Calculated properties

crystal, space group, method, reflectivity for light of wavelength 450 nm [%], reflectivity for light of wavelength 550 nm [%], reflectivity for light of wavelength 633 nm [%], reflectivity for light of wavelength 650 nm [%]
tetragonal Hf4AlSi, I422, r2SCAN, 48, 46, 47, 47
orthorhombic Cu3Au2, Immm, r2SCAN, 57, 64, 70, 71
triclinic Mg4Ag2ZnGa2, P-1, r2SCAN, 78, 77, 74, 73
orthorhombic La3Pd3Ge, Imm2, r2SCAN, 46, 51, 57, 58
Ni12GaSb3, P4/mmm, r2SCAN, 50, 61, 67, 68
orthorhombic ZrAuGaSn, Pmmm, r2SCAN, 58, 56, 52, 52
Sr2CuZn3, Fmmm, r2SCAN, 67, 67, 66, 68
monoclinic CoNi2Ir, P2/m, r2SCAN, 67, 66, 69, 69
orthorhombic LiIr3, Imm2, r2SCAN, 68, 64, 66, 66
monoclinic Pd8PtTe2, C2/m, r2SCAN, 59, 61, 63, 64
trigonal YAu2Zn2Ga, P-3m1, r2SCAN, 63, 72, 69, 69
orthorhombic Hf6ZnIn5, Cmmm, r2SCAN, 44, 46, 47, 47
Y2AgGa2, P4/mbm, r2SCAN, 41, 44, 55, 56
monoclinic RhAu2In2Bi2, C2/m, r2SCAN, 63, 64, 63, 63
cubic TiNi4Cu, F-43m, r2SCAN, 63, 59, 66, 67
tetragonal MoPt3Zn2, P4/mmm, r2SCAN, 58, 64, 61, 61